Simulation summary

| compound | symmetry | case | theory | remark | result |
|---|---|---|---|---|---|
| Ni$_{3}$V | I4/mmm, no. 139 | constrained to the TaNi$_{3}$ lattice | DFT (PBEsol) | - | avg. Fermi velocity v$_{F}$ 2.472 10⁵ m/s; largest single-site spin moment (m$_{max}$) 0.000 μ_B; ħω_p (directional average) 3.577 eV; ω$_{p}$ (basal plane) 3.612 eV; unscreened plasma frequency along c 3.506 eV; orientationally averaged ρλ figure of merit 12.65 10⁻¹⁶ Ω m² |
| Zr2WMo | P4mm | - | r2SCAN meta-GGA | doubtful | avg. Fermi velocity v$_{F}$ 3.691 10⁵ m/s |
| InSc | P4/mmm | - | WC | doubtful | avg. Fermi velocity v$_{F}$ 2.925 10⁵ m/s |
| B2 CaPd | - | - | BLYP | doubtful | avg. Fermi velocity v$_{F}$ 4.977 10⁵ m/s |
| AuNbScTi | P4mm, no. 99 | - | AM05 | doubtful | avg. Fermi velocity v$_{F}$ 2.932 10⁵ m/s |
| AlMgZr$_{2}$ | Cmmm, no. 65 | - | MS-PBEl | doubtful | avg. Fermi velocity v$_{F}$ 3.112 10⁵ m/s |
| CaYPt2 | P4/mmm | +1.5% uniaxial strain along [001] | rSCAN | doubtful | avg. Fermi velocity v$_{F}$ 6.903 10⁵ m/s |
| α-ditantalum carbide | - | shear strain of +2.4% between the [11$\bar{2}$0] and [1$\bar{1}$00] directions | LDA (VWN) | doubtful | avg. Fermi velocity v$_{F}$ 3.897 10⁵ m/s |